Q: What does r²SCAN give for Mn$_3$Fe$_2$ (20$\bar{2}$5) (No. 166)?
A: The work function is 3.99 eV.

Q: What does r²SCAN give for the (30-31) surface of Ti3Se3S (P63/m)?
A: The work function is 4.40 eV.

Q: What does r2SCAN+rVV10 give for CuCoS$_2$ (No. 160)?
A: The bulk modulus is 129 GPa.

Task: estimate the r²SCAN result for hafnium tungstate (No. 198).
Answer: energy of formation -2.68 eV/atom